Simulation summary

With WC, we obtain for BiCaS2Br [C2/m] (biaxially strained by +3% in the (010) plane) an energy relative to the unstrained cell of 9.249 meV/atom and a mean in-plane stress, positive in tension of 1.724 GPa.
With DFT-r2SCAN, we obtain for SnLiRbCl6 [P312] (+1.6% biaxial strain in (0001), no Poisson relaxation) an energy relative to the unstrained cell of 1.799 meV/atom and a mean in-plane stress, positive in tension of 0.570 GPa.
With optB88-vdW, we obtain for MgSnO3 (magnesium metastannate) [P2_1/m] (biaxially strained by -1.5% in the (001) plane) an energy relative to the unstrained cell of 3.039 meV/atom and a mean in-plane stress, positive in tension of -2.123 GPa.
Calculations on AlGaB2P4 [Amm2] (biaxially strained by -2% in the (001) plane) with PET-MAD-S 1.6 (machine-learned potential) yield an energy relative to the unstrained cell of 8.547 meV/atom and a mean in-plane stress, positive in tension of -4.501 GPa.
With DFT-HSE06, we obtain for Ga4InAs2Sb3 [R3m] (+1.5% axial strain in the [0001] direction) an energy relative to the unstrained cell of 2.075 meV/atom and a uniaxial stress, positive in tension of 1.594 GPa.
Calculations on PbSe2 (lead diselenide) [Pa-3] (biaxially strained by +1.2% in the (111) plane) with SevenNet-0 (machine-learned potential) yield an energy relative to the unstrained cell of 0.539 meV/atom and a mean in-plane stress, positive in tension of 0.219 GPa.
With DFT-r2SCAN, we obtain for AlGaSc2N4 [P2/m] (-1% axial strain in the [100] direction) an energy relative to the unstrained cell of 1.223 meV/atom and a uniaxial stress, positive in tension of -3.700 GPa.
Calculations on Ga2Ag2S3Te [C2] (biaxially strained by +3% in the (001) plane) with DFT-r2SCAN yield an energy relative to the unstrained cell of 8.965 meV/atom and a mean in-plane stress, positive in tension of 2.059 GPa.
Calculations on InSe (indium monoselenide) [C2/m] (-4.5% strain along [001], no Poisson relaxation) with vdW-DF2 yield an energy relative to the unstrained cell of 4.424 meV/atom and a uniaxial stress, positive in tension of -0.967 GPa.
With DFT-PBEsol, we obtain for Zn2MgO3 [I4/mmm] (biaxially strained by +0.8% in the (001) plane) an energy relative to the unstrained cell of 0.884 meV/atom and a mean in-plane stress, positive in tension of 1.971 GPa.
With MS-B86bl, we obtain for beta-tellurium trioxide (biaxially strained by -4.5% in the (11-20) plane) an energy relative to the unstrained cell of 50.96 meV/atom and a mean in-plane stress, positive in tension of -15.66 GPa.
With DFT-r2SCAN, we obtain for Al5ScN6 [P-4m2] (biaxially strained by -0.8% in the (110) plane) an energy relative to the unstrained cell of 1.265 meV/atom and a mean in-plane stress, positive in tension of -2.161 GPa.
Calculations on Zn3MgO4 [P-43m] (-4.5% axial strain in the [001] direction) with DFT-PBEsol yield an energy relative to the unstrained cell of 3.877 meV/atom and a uniaxial stress, positive in tension of -1.951 GPa.
Calculations on SiC (silicon carbide) [P3m1] (biaxially strained by -1.5% in the (11-20) plane) with r2SCAN+D3(BJ)-ATM yield an energy relative to the unstrained cell of 8.662 meV/atom and a mean in-plane stress, positive in tension of -9.198 GPa.
With SevenNet-l3i5 (machine-learned potential), we obtain for Sn5SSe3Te [R3m] (+0.75% axial strain in the [0001] direction) an energy relative to the unstrained cell of 0.083 meV/atom and a uniaxial stress, positive in tension of 0.132 GPa.
Calculations on KNbO3 (potassium niobate) [Amm2] (biaxially strained by +1.6% in the (010) plane) with MS-B86bl yield an energy relative to the unstrained cell of 5.201 meV/atom and a mean in-plane stress, positive in tension of 4.022 GPa.
Calculations on AlGa3PSb3 [Cm] (biaxially strained by +1% in the (010) plane) with PET-OMat-S (machine-learned potential) yield an energy relative to the unstrained cell of 1.810 meV/atom and a mean in-plane stress, positive in tension of 1.051 GPa.
Calculations on AlB2-type tantalum diboride [P6/mmm] (biaxially strained by +1.2% in the (10-10) plane) with PET-MAD-S 1.6 (machine-learned potential) yield an energy relative to the unstrained cell of 4.182 meV/atom and a mean in-plane stress, positive in tension of 6.127 GPa.
Calculations on AlScYN3 [P3m1] (+1% axial strain in the [0001] direction) with PET-OMat-S (machine-learned potential) yield an energy relative to the unstrained cell of 1.333 meV/atom and a uniaxial stress, positive in tension of 3.724 GPa.
Calculations on cubic perovskite cesium calcium bromide (+0.5% axial strain in the [001] direction) with CHGNet 0.3.0 (machine-learned potential) yield an energy relative to the unstrained cell of 0.093 meV/atom and a uniaxial stress, positive in tension of 0.150 GPa.
Calculations on Ga8TeSe7 [P3m1] (+1.5% axial strain in the [11-20] direction) with r2SCAN+D3(BJ) yield an energy relative to the unstrained cell of 1.573 meV/atom and a uniaxial stress, positive in tension of 1.299 GPa.
With r2SCAN+rVV10, we obtain for tiemannite (mercury selenide) (-1.5% strain along [111], no Poisson relaxation) an energy relative to the unstrained cell of 1.669 meV/atom and a uniaxial stress, positive in tension of -1.191 GPa.
Calculations on Cd2Pb4S3Se3 [C2/m] (+2.25% axial strain in the [010] direction) with DFT (LDA) yield an energy relative to the unstrained cell of 2.753 meV/atom and a uniaxial stress, positive in tension of 1.620 GPa.
Calculations on GaIn4As5 [Imm2] (-3% axial strain in the [100] direction) with PET-OMAD-S (machine-learned potential) yield an energy relative to the unstrained cell of 5.640 meV/atom and a uniaxial stress, positive in tension of -2.245 GPa.
With r2SCAN+D3(BJ)-ATM, we obtain for MgCu2SiSe4 [Pmn21] (+2.4% uniaxial strain along [010]) an energy relative to the unstrained cell of 2.612 meV/atom and a uniaxial stress, positive in tension of 1.618 GPa.
With DFT-PBEsol, we obtain for Zn2SeTe [P-4m2] (+1.5% axial strain in the [001] direction) an energy relative to the unstrained cell of 0.622 meV/atom and a uniaxial stress, positive in tension of 0.695 GPa.
Calculations on rock-salt calcium oxide (+0.8% axial strain in the [110] direction) with DFT-PBEsol yield an energy relative to the unstrained cell of 0.452 meV/atom and a uniaxial stress, positive in tension of 1.517 GPa.
Calculations on K3CsCl4 [Cmmm] (biaxially strained by +1.5% in the (010) plane) with DFT-PBEsol yield an energy relative to the unstrained cell of 1.888 meV/atom and a mean in-plane stress, positive in tension of 0.580 GPa.
With rigid-ion Morse (force field), we obtain for delafossite CuScO2 [R-3m] (+1.5% biaxial strain in (11-20), no Poisson relaxation) an energy relative to the unstrained cell of 7.611 meV/atom and a mean in-plane stress, positive in tension of 6.087 GPa.
Calculations on TiZr2HfO8 [Pm] (biaxially strained by +2% in the (001) plane) with MACE-MPA-0+D3(BJ) (machine-learned potential) yield an energy relative to the unstrained cell of 4.374 meV/atom and a mean in-plane stress, positive in tension of 1.705 GPa.
Calculations on Mg4CsPAs2 [P4/mmm] (biaxially strained by -1% in the (100) plane) with MACE-MPA-0 (machine-learned potential) yield an energy relative to the unstrained cell of 0.823 meV/atom and a mean in-plane stress, positive in tension of -0.488 GPa.
With PET-OMat-S+D3(BJ) (machine-learned potential), we obtain for Al4P2AsSb [Amm2] (biaxially strained by -1.5% in the (001) plane) an energy relative to the unstrained cell of 3.273 meV/atom and a mean in-plane stress, positive in tension of -1.566 GPa.